| crystal | space group | case | functional | remark | result |
|---|---|---|---|---|---|
| Li2Ti6O13 | C2/m | Ta substituting for Ti (site 2 of 3), 1 in 12 | vdW-DF2 | - | net spin moment of the cell 0.999 μB; largest spin moment on one atom 0.218 μB |
| Cd5MgTe6 | P2 | In substitutional on Cd (site 3 of 3), 1 of 10 replaced | HSE06 | doubtful | net spin moment of the cell 0.000 μB; largest spin moment on one atom 0.000 μB |
| CuAsSe | Pnma | neutral missing Cu atom, calculated in a cell of 24 atoms | HLE17 | - | density of states within about 0.4 eV of the Fermi level 0.227 states/eV per atom |
| Sr2FeNiO6 | Fm-3m | neutral Ni-on-Fe antisite, 40-atom cell | HSEsol | doubtful | net spin moment of the cell 12 μB |
| (100)-oriented Ni3Rh4Ge surface | I4/mmm | 3.8-Å-thick slab | HSE06 | - | net moment 0.79 μB/atom |
| BaMoSbO6 | P312 | - | PET-OMAD-S (machine-learned potential) | - | shear modulus (Hill average) 27.83 GPa; Young's modulus (Hill average) 74.42 GPa; elastic constant C11 161.6 GPa; elastic constant C12 100.8 GPa; elastic constant C13 40.84 GPa; elastic constant C33 78.28 GPa |
| Ga9Ag3Au10In2La6 | P2 | well-separated dopants | PET-MAD-S 1.6 (machine-learned potential) | doubtful | interaction energy of the pair (negative for attraction) 0.100 eV |
| CoFeMn2N4 | I-4 | - | r2SCAN-L | - | density of states within about 0.4 eV of the Fermi level 0.772 states/eV per atom |
| Pt3Au2Cu4 | C2/m | (100) surface, 8.0 Å film | LDA | doubtful: it includes the strain energy of another functional's geometry | surface energy 2.12 J/m2 |
| Ba2Mg4In3Ga | C222 | Au substituting for In (4-fold site), 1 in 9 | r2SCAN | - | substitution energy -0.78 eV |
| Ga2In5PSb6 | R3m | - | LDA | - | energy of formation -0.10 eV/atom |
| (0001)-oriented In2Au4Sb surface | R-3m | 13.2-Å-thick slab | LDA | - | work function 4.44 eV |